DFT results

rev-vdW-DF2 run on trigonal Al2 As2 Ga1 Sb1 (11-20) surface (space group P3m1), 8.4 Å film finished: ionization potential = 5.16 eV
PBE+D3(BJ) run on rhombohedral Sb2 Se2 Te1 (space group R-3m), neutral Te-on-Sb antisite, under +1% of biaxial strain in the (0001) plane (on the ordered crystal's own axes), 35-atom cell finished: mean outward shift of the defect site's first shell of neighbours = 0.009 Å, largest shift of a host atom = 0.029 Å
DFT-PBE run on Hf3Ru3BiAs2 (space group P3), neutral Hf vacancy, 27-atom cell finished: density of states within about 0.4 eV of the Fermi level = 0.427 states/eV per atom
WC run on rhombohedral Br2 Cs1 K1 (11-20) surface (space group R-3m), 5.0 Å film finished: electron affinity = 1.53 eV
WC run on beta-pentalithium aluminate (010) surface, 12.8 Å film finished: electron affinity = 1.46 eV
SevenNet-0 (machine-learned potential) run on tetragonal As1 La1 Mn1 (100) surface (space group P4/nmm), 6.0 Å film finished: surface energy = 0.86 J/m2
DFT-PBEsol run on trigonal Al2 Co1 (11-20) surface (space group P-3m1), 4.1 Å film finished: density of states within about 0.2 eV of the Fermi level = 0.904 states/eV per atom, spin polarisation near the Fermi level = -47.38 %, largest spin moment on one atom = 1.401 μB
DFT-r2SCAN run on cubic niobium carbide (NbC) (space group F-43m), (110) facet, 6.8 Å film finished: density of states within about 0.2 eV of the Fermi level = 0.227 states/eV per atom
r2SCAN+rVV10 run on monoclinic Ge2 Nb1 Si2 W1 (100) surface (space group C2/m), 16.3 Å film finished: density of states within about 0.2 eV of the Fermi level = 0.421 states/eV per atom
PBEsol+D3(BJ) run on gold (Au), (111) facet, 14.2 Å film finished: density of states within about 0.2 eV of the Fermi level = 0.289 states/eV per atom
DFT-PBEsol run on monoclinic Ca3 O4 Sr1 (space group C2/m) finished: bulk modulus = 108 GPa
WC run on monoclinic Fe1 Mo1 P1 Sb1 (space group Pm), W replacing Mo (site 2 of 2), 25% W finished: density of states within about 0.4 eV of the Fermi level = 0.791 states/eV per atom, spin polarisation near the Fermi level = -14.81 %, net spin moment of the cell = 2.469 μB, largest spin moment on one atom = 0.962 μB
DFT-PBEsol run on monoclinic O10 Ta3 V1 (space group Pm), F replacing O (site 1 of 10), 10% F finished: lattice constant a = 3.808 Å, lattice constant b = 3.910 Å, lattice constant c = 12.79 Å, mean distance from the doped site to its 2 nearest neighbours = 1.988 Å, change in volume per atom = 2.091 %
DFT-PBE run on thallium (Tl), (0001)-oriented film, about 14 Å thick, with Cd for the outermost Tl finished: density of states within about 0.2 eV of the Fermi level = 0.628 states/eV per atom
MACE-MPA-0 (machine-learned potential) run on A15 Nb3Ga (space group Pm-3n), W substituting for Nb, 1 in 24 finished: substitution energy = 0.07 eV
DFT-PBE run on GeHfSiO6 (space group P2) finished: electron effective mass = 0.66 m_e
rev-vdW-DF2 run on monoclinic O4 Pb3 Sn1 (space group Pm), two-dimensional crystal, 2 layers finished: cleavage energy = 0.36 J/m2
DFT-r2SCAN run on cubic zirconium monogermanide (ZrGe) (space group Fm-3m), (001) facet, 21.6 Å film finished: work function = 4.31 eV
RPBE run on rhombohedral Ga1 In1 Te2 (11-20) surface (space group R-3m), 6.3 Å film finished: surface energy = 0.19 J/m2
DFT-PBEsol run on monoclinic Ge1 Ni2 Pd2 Si3 (space group Pm), neutral vacancy on the Si sublattice (site 3 of 3), 32-atom cell, from the pure elements (remark: doubtful: it includes the strain energy of another functional's geometry) finished: formation energy = 1.62 eV
TPSS run on xenotime yttrium phosphate (space group I4_1/amd) finished: hole mass (harmonic mean over directions) = 2.843 m_e
DFT-PBE run on hexagonal Bi2 Tl1 (11-20) surface (space group P6/mmm), 5.8 Å film (remark: doubtful) finished: density of states within about 0.2 eV of the Fermi level = 0.398 states/eV per atom
DFT-PBEsol run on tetragonal Ge1 N4 Si2 (space group I-42d), neutral Si-on-Ge antisite, 28-atom cell, from the pure elements (remark: doubtful: it includes the strain energy of another functional's geometry) finished: formation energy = -2.34 eV
RPBE run on tetragonal zirconia (ZrO2) (space group P4_2/nmc), (100) facet, 5.4 Å film finished: electron affinity = 2.25 eV [experiment: ZrO2 (phase not stated): electron affinity 2.4 eV]
WC run on orthorhombic In2 N1 P1 (110) surface (space group Pmc2_1), 10.0 Å film (remark: doubtful: it includes the strain energy of another functional's geometry) finished: surface energy = 0.73 J/m2
DFT-PBEsol run on orthorhombic N1 Na3 O6 P2 (space group Imm2) (remark: doubtful) finished: computed band gap = 1.83 eV
TPSS run on rhombohedral In2 N5 Sc2 Y1 (space group R3m), neutral Y-on-In antisite (site 1 of 2), 30-atom cell, from the pure elements (remark: doubtful: it includes the strain energy of another functional's geometry) finished: formation energy = -3.86 eV
DFT-PBE run on rhombohedral Co2 Ni2 Pt1 (11-20) surface (space group R3m), 6.4 Å film (remark: doubtful: it includes the strain energy of another functional's geometry) finished: surface energy = 2.41 J/m2
DFT-PBEsol run on face-centered tetragonal indium (001) surface, 8.6 Å film finished: work function = 4.06 eV [experiment: In (I4/mmm): work function 4.06 eV (photoemission)]
DFT (LDA) run on InGaNAs (space group P3m1), (11-20) surface, 3.8 Å film (remark: doubtful: it includes the strain energy of another functional's geometry) finished: surface energy = 0.60 J/m2
DFT-PBEsol run on hexagonal tungsten phosphide (WP) (space group P-6m2) finished: computed band gap = 0.00 eV [experiment: WP (B31, Pnma): band gap 0 eV (a metal, no gap)]
HSE06@PBE run on beta-silicon nitride (0001) surface (space group P6_3/m), 7.3 Å film finished: computed band gap = 3.35 eV [experiment: bulk Si3N4 (amorphous): band gap 5.0 eV (stoichiometric)]